compound & symmetry & system & functional & remark & result \\
\hline
Sn$_2$Ge$_4$Se$_3$Te$_3$ & Cm & Ga$_{\mathrm{Sn}}$ defect, 1 in 6 & DFT-PBEsol & - & calculated gap between filled and empty levels 0.000 eV \\
In$_2$Ga$_2$AlAs$_5$ & R3m & Al$_{\mathrm{In}}$ (q = 0) defect (site 1 of 2), 40-atom cell & DFT (LDA) & - & calculated gap between filled and empty levels 0.000 eV \\
IrCo$_3$GeSi$_3$ & R3 & Au$_{\mathrm{Ir}}$ defect, 1 in 4 & DFT-PBEsol & - & calculated gap between filled and empty levels 0.000 eV \\
SiGe & P-6m2 & In substituting for Si (next to 4 Ge), 25% In & DFT-HSE06 & - & calculated gap between filled and empty levels 0.000 eV \\
In$_3$P$_2$Sb & P3m1 & - & DFT-HSE06 & - & calculated gap between filled and empty levels 0.152 eV \\
rocksalt lead monoselenide & Fm$\bar{3}$m & Bi$_{\mathrm{Pb}}$ defect, 25% Bi & DFT (LDA) & - & calculated gap between filled and empty levels 0.000 eV \\
carbon & - & N$_{\mathrm{C}}$ defect in a sheet, under +1.5% of biaxial strain in its plane, 12.5% N & DFT (LDA) & - & calculated gap between filled and empty levels 0.000 eV \\
TiSn$_2$S$_2$Se$_4$ & P3m1 & - & rSCAN & - & calculated gap between filled and empty levels 0.105 eV \\
trigonal Te & P3221 & neutral Te vacancy, under +1% of biaxial strain in the (0001) plane, 27-atom cell & PBE+D3(BJ) & - & calculated gap between filled and empty levels 0.000 eV \\
Sn$_2$SSe & R$\bar{3}$m & - & DFT-r2SCAN & doubtful: the k-points may have missed a band edge, or a crossing of bands & calculated gap between filled and empty levels 0.172 eV \\
Al$_4$B$_4$Sb$_5$As$_3$ & P3m1 & Si$_{\mathrm{As}}$ defect (next to 4 B), 1 in 9 & DFT-PBE & - & calculated gap between filled and empty levels 0.000 eV \\
Mg$_2$TiGeO$_6$ & R3 & N$_{\mathrm{O}}$ defect (site 2 of 2), 1 in 24 & DFT-HSE06 & - & calculated gap between filled and empty levels 2.893 eV; net spin moment of the cell 1 μB; largest spin moment on one atom 0.622 μB \\
Cd$_3$SSe$_2$ & I$\bar{4}$m2 & Cd$_{\mathrm{i}}$ (q = 0) defect, 30-atom cell & PBE+D3(BJ) & - & calculated gap between filled and empty levels 0.459 eV \\
Sn$_2$GeSi & P3m1 & H$_{\mathrm{i}}$ (q = 0) defect, under -0.75% of biaxial strain in the (0001) plane, 36-atom cell & DFT-PBEsol & - & calculated gap between filled and empty levels 0.000 eV \\
In3GaSe4 & P3m1 & Cl substituting for Se (site 1 of 4), 1 in 16 & DFT (LDA) & - & calculated gap between filled and empty levels 0.000 eV \\
CdZnSSe & P3m1 & Br$_{\mathrm{S}}$ defect (next to 4 Zn), 25% Br & WC & - & calculated gap between filled and empty levels 0.000 eV \\
Cu$_2$InGaO$_4$ & P$\bar{3}$m1 & In$_{\mathrm{i}}$ (q = 0) defect, 32-atom cell & DFT (LDA) & - & calculated gap between filled and empty levels 0.000 eV \\
Mo$_4$S$_3$Te$_5$ & Pm & Mo$_{\mathrm{i}}$ (q = 0) defect, 24-atom cell & DFT (LDA) & doubtful: the moment doesn't fit the electron count, so bands are partly filled on this k-mesh & calculated gap between filled and empty levels 0.000 eV \\
Mg$_2$Cd$_2$S$_3$Se & Cmmm & Sb$_{\mathrm{Se}}$ defect, under -1% of biaxial strain in the (010) plane ({001} on the underlying tetragonal axes), 1 in 4 & DFT-PBE & doubtful: the moment doesn't fit the electron count, so bands are partly filled on this k-mesh & calculated gap between filled and empty levels 0.000 eV \\
SrB$_4$S$_7$ & Pmn2$_1$ & As$_{\mathrm{S}}$ defect (site 4 of 4), 3.57% As & HSE06@PBE & - & calculated gap between filled and empty levels 1.470 eV; net spin moment of the cell 1 μB; largest spin moment on one atom 0.282 μB \\
Cu$_4$In$_3$AlO$_8$ & P2/m & Zn$_{\mathrm{Cu}}$ defect (site 2 of 2), 25% Zn & PBE+U & - & calculated gap between filled and empty levels 0.000 eV \\
MnAlO3 & P-1 & neutral Al vacancy, 30-atom cell & DFT-HSE06 & - & calculated gap between filled and empty levels 2.035 eV; net spin moment of the cell 1 μB; largest spin moment on one atom 3.247 μB \\
HfZrSnSe$_6$ & P3m1 & As$_{\mathrm{Se}}$ defect (site 6 of 6), 1 in 24 & PBE+D3(BJ) & - & calculated gap between filled and empty levels 0.000 eV \\
SSeSn4Te2 & P2/m & neutral sulfur vacancy (V_S), biaxial ε∥ = -1.5%, (001) plane in the ordered lattice's basis, cell size 32 atoms & DFT-r2SCAN & - & calculated gap between filled and empty levels 0.000 eV \\